Q: What does DFT (r2SCAN) give for Cd2SeS (space group R3m, #160)?
A: The formation energy is -0.78 eV per atom.

Task: estimate the Boltzmann equation in r2SCAN+U result for NiPtCr2O6 (space group R3, #146) (temperature: 300).
Answer: mean width of the phonons, as a share of their frequency, at 300 K by the Boltzmann equation in r2SCAN+U 0.64 % and share of the lattice thermal conductivity that is tunnelling between modes at 300 K by the Boltzmann equation in r2SCAN+U 0.43 %

Task: estimate the DFT (r2SCAN) result for Li2BaNd2Sc2Te6 (space group R-3m, #166).
Answer: volume 29.2 Å³ per atom

Task: estimate the r2SCAN+D4 result for Cu2Au2SiSe4 (space group I222, #23).
Answer: theoretical band gap 0.76 eV